Computed values

compound, space group, system, theory, remark, result
rhombohedral SnIn₄S₈, R3m, -, r2SCAN, signs depend on the cell's orientation, piezoelectric strain tensor component d15 -3.8 pC/N; piezoelectric strain tensor component d22 0.2 pC/N; piezoelectric strain tensor component d31 -1.7 pC/N; piezoelectric strain tensor component d33 2.9 pC/N
monoclinic SrB₂O₄, P2₁/c, -, r2SCAN, -, calculated energy gap 7.0 eV
SnSiF6, C2/c, -, r2SCAN, -, vibrational Helmholtz energy A_vib at 50 K 62 meV per atom; vibrational Helmholtz energy A_vib at 100 K 59 meV per atom; vibrational Helmholtz energy A_vib at 200 K 47 meV per atom; vibrational Helmholtz energy A_vib at 298 K 26 meV per atom; vibrational Helmholtz energy A_vib at 600 K -73 meV per atom; vibrational Helmholtz energy A_vib at 1000 K -260 meV per atom
TlHoS2, R-3m, at 300 K, r2SCAN+rVV10, -, median free path of the heat carriers 11 nm; v_median of heat-carrying phonons 1.8 km/s; median relaxation time τ of the heat carriers 6.2 ps